First-principles data

According to r²SCAN+rVV10//rev-vdW-DF2, CH₃C(O)CHC(CH₂)O* dissociation to CH₂C(O)CHC(CH₂)O* + H* at the (101̄5) surface of ruthenium (remark: not checked against measurements) has a reaction energy with each species adsorbed separately of -0.79 eV.
At the r²SCAN+rVV10 level, the reaction SiH2I2 → SiH2I* + I* at a full inhibitor layer of butanethiol (bound by BuSH → C4H9S* + ½ H2; 6.1 per nm²), less one molecule per cell, on bare Cu(111) (1.48 nm² cell) (remark: not checked against measurements) shows a reaction energy with the products still adsorbed, referenced to the separated reactants of -0.59 eV.
At the RPBE//rev-vdW-DF2 level, surface decomposition of CH₄* to CH₃* + H* on the Si termination of Mo₅Si₃(110) (remark: not checked against measurements) shows a reaction energy with each species adsorbed separately of 0.10 eV.
At the optB88-vdW//rev-vdW-DF2 level, the reaction TiCl4* → TiCl3* + Cl* on Si/Ti-terminated C54-TiSi2(131) (axes a < b < c) (remark: this method puts whole depositions too far uphill) shows a reaction energy with each species adsorbed separately of -1.11 eV.
According to rev-vdW-DF2//r²SCAN+rVV10, the reaction Mo(CO)6 → Mo(CO)5* + CO* at a full inhibitor layer of hexafluoroacetylacetone (enol) (bound by Hhfac → C5HO2F6* + ½ H2; 2.6 per nm²) on clean molybdenum (110) surface (A = 1.54 nm² per cell) (remark: not checked against measurements; the inhibitors move aside, over an unknown barrier) has a reaction energy with the products still adsorbed, referenced to the separated reactants of 1.65 eV.
At the HSE06-D3(BJ)//r²SCAN+rVV10 level, the reaction O-H* + Hf(NMe2)4 → O-Hf(NMe2)3* + HNMe2 (Hf(NMe2)4 = tetrakis(dimethylamido)hafnium) at a full inhibitor layer of ethanol (bound by EtOH + OH* → C2H5O* + H2O; 3.4 per nm²) on amorphous MoO3 with 4.1 OH per nm² (a model of molybdenum's native oxide) (1.46 nm² cell) (remark: not checked against measurements; a structure isn't fully relaxed; its electronic state is in doubt; may be too low, as electrons probably enter the slab's coarsely sampled conduction band; one patch of a glass that a learned potential made) shows a reaction energy with the products still adsorbed, referenced to the separated reactants of -2.46 eV.
According to rev-vdW-DF2, the CHCC* → CH* + C2* reaction on nickel-terminated δ-Ni₂Si(100) (axes b < a < c) (remark: not checked against measurements) has a reaction energy with each species adsorbed separately of 0.44 eV.
At the PBE0-D3(BJ) on r²SCAN+rVV10 geometries level, the reaction Si-O + HBr → Si-Br + H-O of one molecule with one Si-O bond in vitreous SiO₂ (one bond selected for low ETS, r = 1.63 Å, CN(attacked Si) = 4 O, CN(leaving O) = 2 Si, θ(Si–O–Si) = 122°) (remark: the same calculation in r2SCAN+rVV10 missed its lab check on reaction energies; a learned potential made the glass) shows a ΔE_rxn (vs. free molecule + empty glass, negative = favourable) of 0.44 eV.
According to RPBE//rev-vdW-DF2, the reaction CH2C* → CH2* + C* on Si-terminated hexagonal MoSi2(10-11) (remark: not checked against measurements) has a reaction energy with each species adsorbed separately of 0.02 eV.
At the HSE06-D3(BJ)//r²SCAN+rVV10 level, the ligand transfer F* + Ga(CH3)3 → CH3* + GaF(CH3)2, which hands CH3 to a top Ga atom (originally bonded to 3 F and 2 O) on fluorinated β-Ga₂O₃(010), θ(F) = 11.6 nm⁻² (surface area of 1.37 nm² per cell) (remark: not checked against measurements; the product has a lower form; the surface is metastable, as it has a lower form) shows a reaction energy ΔE = E(separated products) − E(separated reactants) of 0.29 eV and a product desorption energy of 2.87 eV.
According to rev-vdW-DF2//r²SCAN+rVV10, the reaction [C4H9S]* + HfCl4 → Cl* + [C4H9S]HfCl3 at a full inhibitor layer of butanethiol (bound by BuSH → C4H9S* + ½ H2; 6.1 per nm²) on bare Co(0001) (1.47 nm² cell) (remark: not checked against measurements) has a reaction energy with the products still adsorbed, referenced to the separated reactants of 0.54 eV.
At the r²SCAN+rVV10 level, the reaction Si-O + H2 → Si-H + H-O of one molecule with one Si-O bond in F-doped silicon oxide (SiOF) with 7 at.% F (amorphous Si₃₆F₈O₆₈ model) (one bond chosen for product stability, 1.63 Å long, coordination 4 O at the attacked Si and 2 Si at the leaving O, angle at that O 123°) (remark: this method missed its lab check on reaction energies; the glass is a bond-switching model) shows a ΔE_rxn (vs. free molecule + empty glass, negative = favourable) of 0.74 eV.
At the RPBE//r²SCAN+rVV10 level, the reaction SiHCl3(g) → SiHCl2* + Cl* (dissociative adsorption; SiHCl2 goes to the Si atom and Cl to the Sb atom) at the two atoms of one dimer (bare Si and bare Sb) on otherwise H-saturated Si(001)(2×1) (A = 2.36 nm² per surface cell) (remark: not checked against measurements; other bonds change too; the surface rearranged as it relaxed) shows a product energy referenced to the separated reactants of 0.66 eV.
According to RPBE//r²SCAN+rVV10, the etch step *RhF2 + *F → RhF3(g) (the Rh is an adatom, and takes F from the terrace) on Rh(111) with 4.0×10¹⁴ F/cm² on its terrace (surface area of 0.99 nm² per cell) (remark: not checked against measurements; its electronic state is in doubt; r2SCAN+rVV10's magnetism here may be an artefact; the open-shell product is less sure) has an overall reaction energy to the desorbed products of 2.19 eV, a product desorption energy of 1.80 eV and a product desorption energy, starting from its lowest-energy adsorption mode found of 2.29 eV.
At the optB88-vdW//rev-vdW-DF2 level, the cyclo[CH₂CH₂CH₂CH₂CH₂](a) → cyclo[CH₂CH₂CH₂CH₂CH](a) + H(a) step on a TaSi₂(101̄2) slab with Si termination (remark: not checked against measurements) shows a reaction energy with each species adsorbed separately of -0.11 eV.
At the optB88-vdW//r²SCAN+rVV10 level, the reaction Hf(NMe2)4 → HfC8H24N4(H)* (in which the surface's O-H bond parts, with what it took from the surface in brackets; Hf(NMe2)4 = tetrakis(dimethylamido)hafnium) at a full inhibitor layer of acetylacetone (enol) (bound by Hacac + OH* → C5H7O2* + H2O; 3.3 per nm²), less one molecule per cell, on amorphous HfO₂ with 6.7 OH/nm² (A = 1.19 nm² per cell) (remark: not checked against measurements; one patch of a glass that a learned potential made) shows a reaction energy with the products still adsorbed, referenced to the separated reactants of -0.97 eV.
According to rev-vdW-DF2, the reaction ScCpCl* → Sc(Cp)* + Cl* on Al/Sc-terminated Al3Sc(111) (remark: this method puts whole depositions too far uphill) has a reaction energy with each species adsorbed separately of 0.72 eV.
According to r²SCAN+rVV10//rev-vdW-DF2, CHOH* dissociation to HCO* + H* at the (111) surface of iridium (remark: not checked against measurements) has a reaction energy with each species adsorbed separately of -0.40 eV.
According to RPBE//r²SCAN+rVV10, the reaction H* + H* → H2(g) (recombinative desorption) at the two atoms of one dimer (Ge-H and Ge-H) on H-covered Si(001)-2×1, with its top three layers of Ge (A = 2.36 nm² per surface cell) (remark: not checked against measurements; other bonds change too; the surface rearranged as it relaxed) has a reaction energy ΔEr to the isolated products of 0.82 eV, a ΔE_rxn (adsorbed products, before desorption) of 0.85 eV and a desorption energy of the gaseous product of -0.02 eV.
According to r²SCAN+rVV10//rev-vdW-DF2, the elementary step TiHF₃* → TiF₃* + H* on the Al-terminated (110) surface of γ-TiAl (remark: this method puts whole depositions too far uphill; the energy of spin polarization is rev-vdW-DF2's; the slab's lower magnetic state isn't used) has a reaction energy with each species adsorbed separately of 0.12 eV.
According to RPBE//rev-vdW-DF2, the surface reaction CH₃NH(a) → CH₃(a) + NH(a) over Si-terminated IrSi(011) (axes b < a < c) (remark: not checked against measurements) has a reaction energy with each species adsorbed separately of 0.45 eV.
According to RPBE//r²SCAN+rVV10, the etch step (*C)3SiH + F(g) → (*C)3Si• + HF(g) (F• taking H) on 4H-SiC(0001):H (1 H per top Si) (simulation cell of 0.98 nm²) (remark: not checked against measurements; on the hexagonally stacked one of this polytype's two terraces) has a reaction energy ΔEr (free reactants → free products) of -2.22 eV, an adsorbed product complex energy with respect to the isolated reactants of -2.29 eV and a desorption energy of the gas-phase product of 0.07 eV.
According to rev-vdW-DF2//r²SCAN+rVV10, the reaction O-H* + Hf(NMe2)4 → O-Hf(NMe2)3* + HNMe2 (Hf(NMe2)4 = tetrakis(dimethylamido)hafnium) on hydroxylated monoclinic ZrO2(-111), with 4.5 bridging OH per nm² (1.33 nm² cell) (remark: not checked against measurements; the gaseous product is hardly bound there) has a reaction energy with the products still adsorbed, referenced to the separated reactants of -2.60 eV.
According to optB88-vdW//r²SCAN+rVV10, the reaction Ru(tmm)(CO)3 → Ru(tmm)(CO)2* + CO (Ru(tmm)(CO)3 = tricarbonyl(trimethylenemethane)ruthenium) at a full inhibitor layer of 3-hexyne (bound by hexyne + H* → C6H11*; 2.8 per nm²) on Cu2O(100) with 5.6 bridging OH per nm² (a model of copper's native oxide) (1.43 nm² cell) (remark: not checked against measurements) has a reaction energy with the products still adsorbed, referenced to the separated reactants of 2.08 eV.
According to optB88-vdW//rev-vdW-DF2, the reaction cyclo[CH(SiI3)CHCHCHCH]* → (Cp)* + SiI3* on Co/Si-terminated CoSi(100) (remark: not checked against measurements) has a reaction energy with each species adsorbed separately of -1.34 eV.
According to PBE0-D3(BJ) on r²SCAN+rVV10 geometries, the reaction Si-O + HF → Si-F + H-O of one molecule with one Si-O bond in carbon-doped oxide (SiCOH) with one CH3 per Si (amorphous Si₂₂C₂₂O₃₃H₆₆ model) (one typical bond, r = 1.63 Å, θ(Si–O–Si) = 133°, nearest neighbors of attacked Si: 3 O and 1 C, of leaving O: 2 Si) (remark: the same calculation in r2SCAN+rVV10 missed its lab check on reaction energies; the glass is a bond-switching model) has a ΔE_rxn (vs. free molecule + empty glass, negative = favourable) of -0.24 eV.
According to RPBE//r²SCAN+rVV10, the etch step *NH + HBr(g) → Br (held as an anion, near the surface but with no covalent bond to it) + *NH-H (HBr splitting its H-Br bond) on AlN(10-10), with one NH2 on each top Al and one H on each top N (surface area of 0.93 nm² per cell) (remark: not checked against measurements; other bonds change too) has an energy of reaction, separated reactants to product of -1.03 eV.
According to RPBE//rev-vdW-DF2, BHBr* dissociation to BH* + Br* at the (110) surface of tungsten (remark: not checked against measurements) has a reaction energy with each species adsorbed separately of -0.81 eV.
According to rev-vdW-DF2, the reaction SiFI* → SiI* + F* on Ni/Si-terminated NiSi(010) (axes b < a < c) (remark: not checked against measurements) has a reaction energy with each species adsorbed separately of -0.15 eV.
According to RPBE//r²SCAN+rVV10, the ligand transfer F* + Al(CH3)3 → CH3* + AlF(CH3)2, which hands CH3 to a top Ga atom (originally bonded to 5 F) on GaF₃(011̄2) (5-fold-coordinated site) (surface area of 2.01 nm² per cell) (remark: not checked against measurements) has a reaction energy ΔE = E(separated products) − E(separated reactants) of -0.48 eV, a final-state energy before desorption, relative to the separated reactants of -0.99 eV and a product desorption energy of 0.52 eV.
According to optB88-vdW//r²SCAN+rVV10, the reaction [C5H7O2]* + Mo(C6H6)2 → [C5H7O2]Mo(C6H6)* + C6H6 at a full inhibitor layer of acetylacetone (enol) (bound by Hacac → C5H7O2* + ½ H2; 3.4 per nm²) on clean TiN(100) surface (A = 1.78 nm² per cell) (remark: not checked against measurements; a structure isn't fully relaxed) has a reaction energy with the products still adsorbed, referenced to the separated reactants of 0.72 eV and a net reaction energy with reactants and products at infinite separation of 1.17 eV.
According to ωB97M-V//r²SCAN+rVV10, the etch step (*Cl)2(*OH)3InCl → the surface without it + InCl3(g) (InCl3 leaving; once the site has reacted with 3 HCl) on bare amorphous InGaZnO4 (1.16 nm² cell) (remark: not checked against measurements; one patch of a glass that a learned potential made) has an overall reaction energy to the desorbed products of 2.36 eV.